Cr3Ni12Al [P4/mmm] by r²SCAN → bulk modulus 195 GPa
HfTiMoAl [P4mm] by r²SCAN → bulk modulus 139 GPa
YNb2Ga4 [I4/mmm] by r²SCAN → bulk modulus 126 GPa
Sc2RhGe2 [P4/mbm] by r²SCAN → bulk modulus 128 GPa